Simulation summary

orthorhombic RbAuO (Pnma) / r2SCAN+rVV10 / density: 6.42 g/cm³ / cohesive energy: 3.36 eV/atom
trigonal TaBO (P-3m1) / r2SCAN+rVV10 / density: 10.81 g/cm³ / energy above competing phases: 299 meV/atom / cohesive energy: 7.48 eV/atom / states at Fermi level: 0.20 per eV per atom
tetragonal Rb2CoO2 (I4/mmm) / r2SCAN+rVV10 / density: 3.89 g/cm³ / cohesive energy: 3.79 eV/atom
cubic uranous oxide / r2SCAN / density: 10.96 g/cm³ / cohesive energy: 7.39 eV/atom; vs experimental value: density 10.96 g/cm³ (293 K), cohesive energy 7.28 eV per atom (cubic, atomization enthalpy at 298 K, thermochemical cycle)
tetragonal Ni4BeH3 (I4mm) / r2SCAN / density: 7.43 g/cm³ / cohesive energy: 3.77 eV/atom / states at Fermi level: 0.35 per eV per atom
RhIrO4 (I41md) / r2SCAN / density: 9.47 g/cm³ / energy above competing phases: -3 meV/atom / cohesive energy: 4.96 eV/atom / states at Fermi level: 0.51 per eV per atom
monoclinic calcium dibromide (CaBr2) (P2_1/c) / r2SCAN+rVV10 / density: 3.77 g/cm³ / cohesive energy: 4.01 eV/atom; vs experimental value: CaBr2 (C35, Pnnm): density 3.354 g/cm³; CaBr2 (Pnnm): cohesive energy 257.3 kcal/mol, or 3.719 eV per atom (experimental atomization energy per formula unit)
tetragonal ThRu2Ge2 (I4/mmm) / r2SCAN / density: 10.56 g/cm³ / cohesive energy: 6.00 eV/atom / states at Fermi level: 0.45 per eV per atom
hexagonal Lu3Ni3Al3H2 (P-62m) / r2SCAN / density: 8.31 g/cm³ / energy above competing phases: 58 meV/atom / cohesive energy: 4.47 eV/atom / states at Fermi level: 0.56 per eV per atom
tetragonal MgS3 (P-42_1m) / r2SCAN / density: 1.65 g/cm³ / energy above competing phases: 210 meV/atom / cohesive energy: 3.27 eV/atom
tetragonal lithium nitride hydride (Li4NH) (I4_1/a) / r2SCAN / density: 1.24 g/cm³ / energy above competing phases: -3 meV/atom / cohesive energy: 2.70 eV/atom
cubic LiTl2GaF6 (Fm-3m) / PBE / density: 6.76 g/cm³ / energy above competing phases: 13 meV/atom / cohesive energy: 3.89 eV/atom